Task: estimate the HSE06 result for MoNi3 (space group #194).
Answer: lowest ω_opt(Γ) (< 0 if imaginary) 129.5 cm^-1

Q: What does PBEsol give for Pb6Se5Te (space group #12)?
A: The lowest ω_opt(Γ) (< 0 if imaginary) is 31.63 cm^-1, the Tr(κ_L)/3 at 300 K is 1.188 W/m-K and the mean phonon thermal conductivity κ_ph at 300 K, excluding phonon-isotope scattering is 1.190 W/m-K.

Q: What does PET-OMat-S (machine-learned potential) give for Ga2Al2N3P (space group P3m1)?
A: The lowest ω_opt(Γ) (< 0 if imaginary) is 79.73 cm^-1.

Q: What does PET-OMat-S (machine-learned potential) give for magnesium orthogermanate (space group #74)?
A: The lowest ω_opt(Γ) (< 0 if imaginary) is 141.1 cm^-1, the Tr(κ_L)/3 at 300 K is 14.93 W/m-K and the mean phonon thermal conductivity κ_ph at 300 K, excluding phonon-isotope scattering is 15.26 W/m-K.

Task: estimate the PBEsol result for Cu2Sb-type manganese aluminum germanide (space group #129).
Answer: lowest ω_opt(Γ) (< 0 if imaginary) 125.3 cm^-1

Task: estimate the LDA result for Sr3InO (space group #221).
Answer: lowest ω_opt(Γ) (< 0 if imaginary) 86.51 cm^-1

Q: What does PBEsol give for InTeS (space group #63) (at 4.5 GPa) (remark: doubtful: the k-mesh, or the interpolation on it, may be too coarse)?
A: The lowest ω_opt(Γ) (< 0 if imaginary) is -42.33 cm^-1.

Q: What does GFN1-xTB (tight binding) give for Ge2Sn5Si (space group #35) (-3% biaxial strain parallel to (001)) (remark: doubtful: it relaxed to a cell whose proportions differ from the given one's by over 8%)?
A: The lowest ω_opt(Γ) (< 0 if imaginary) is -37.28 cm^-1.